Calculated properties

We ran DFT-PBE on CO6Sn2 (space group C222, orthorhombic) (at 12 GPa) (remark: doubtful) and found that its hole conductivity effective mass (directional harmonic mean) is 3.863 m_e.
We ran DFT-PBE on a sheet of Bi2ScSbTe6 and found that its hole conductivity effective mass (directional harmonic mean) is 1.011 m_e.
We ran r2SCAN+rVV10 on Mo3Te8W (space group P-6m2, hexagonal) (+3% uniaxial strain along [1-100]) and found that its hole conductivity effective mass (directional harmonic mean) is 1.288 m_e.
We ran revPBE on AlN4Sc2Y (space group I-4m2, tetragonal) (+1.5% biaxial strain in the (001) plane) and found that its hole conductivity effective mass (directional harmonic mean) is 0.390 m_e.
When HfO8Si2Ti (space group I-4m2, tetragonal) is calculated with DFT-PBE (remark: doubtful), the hole conductivity effective mass (directional harmonic mean) is 2.265 m_e.
We ran DFT-PBEsol on cubic O3PbTi (space group Pm-3m, cubic) and found that its hole conductivity effective mass (directional harmonic mean) is 0.414 m_e.
We ran SCAN on Al3As2P (space group Imm2, orthorhombic) and found that its hole conductivity effective mass (directional harmonic mean) is 0.288 m_e.
We ran DFT-PBE on YLiOTe (space group P3m1) and found that its hole conductivity effective mass (directional harmonic mean) is 0.354 m_e.
When ringwoodite (Mg2O4Si) (+1.8% shear strain between [001] and [110]) is calculated with DFT-PBE (remark: doubtful), the hole conductivity effective mass (directional harmonic mean) is 2.521 m_e.
We ran optB88-vdW on GaGeO7ScSi (space group P1, triclinic) (-2% biaxial strain in the (001) plane) and found that its hole conductivity effective mass (directional harmonic mean) is 1.746 m_e.
We ran DFT-r2SCAN on LiNa5S6 (space group Amm2, orthorhombic) and found that its hole conductivity effective mass (directional harmonic mean) is 0.950 m_e.
We ran DFT-PBEsol on As3Ga5P2 (space group Imm2, orthorhombic) and found that its hole conductivity effective mass (directional harmonic mean) is 0.136 m_e.